{"compound": "tetragonal CrZnAl2", "space_group": "I-4m2, #119", "method": "WC", "minimum optical phonon frequency ω_min at the Γ point (imaginary modes negative) [cm^-1]": 190.0}
{"compound": "ZnHg3Te4", "space_group": "R3m", "method": "GGA-PBEsol", "minimum optical phonon frequency ω_min at the Γ point (imaginary modes negative) [cm^-1]": 19.14, "phonon thermal conductivity perpendicular to the c-axis at 300 K [W/m·K]": 1.643}
{"compound": "orthorhombic Ta2Nb2AsN3", "space_group": "Pmm2, #25", "system": "under biaxial strain of +1.6% in the (001) plane", "method": "MACE-MPA-0 (machine-learned potential)", "remark": "doubtful: it relaxed to a cell whose proportions differ from the given one's by over 8%", "minimum optical phonon frequency ω_min at the Γ point (imaginary modes negative) [cm^-1]": 57.19}
{"compound": "InGaS3", "space_group": "P63/mmc", "method": "GGA-PBEsol", "minimum optical phonon frequency ω_min at the Γ point (imaginary modes negative) [cm^-1]": -128.6}
{"compound": "hexagonal LaSF", "space_group": "P-6m2, #187", "method": "GGA-PBEsol", "minimum optical phonon frequency ω_min at the Γ point (imaginary modes negative) [cm^-1]": 137.4, "κ_l,avg (300 K) [W/m·K]": 6.742, "phonon thermal conductivity perpendicular to the c-axis at 300 K [W/m·K]": 6.805, "κ_L along the c axis at 300 K [W/m·K]": 6.616, "isotropic average of the lattice thermal conductivity tensor at 300 K in the absence of isotopic disorder [W/m·K]": 6.749}
{"compound": "wurtzite-kesterite Ag2ZnSiS4", "method": "HSE06", "minimum optical phonon frequency ω_min at the Γ point (imaginary modes negative) [cm^-1]": 37.12}
{"compound": "orthorhombic BaAu2P4", "space_group": "Fddd, #70", "method": "r²SCAN", "minimum optical phonon frequency ω_min at the Γ point (imaginary modes negative) [cm^-1]": 21.30}
{"compound": "rhombohedral YCoF6", "space_group": "R-3, #148", "system": "lattice fixed to that of InCoF6", "method": "r²SCAN", "remark": "doubtful: the run may have ended in a false, metastable or unconverged electronic or spin state", "minimum optical phonon frequency ω_min at the Γ point (imaginary modes negative) [cm^-1]": -761.1}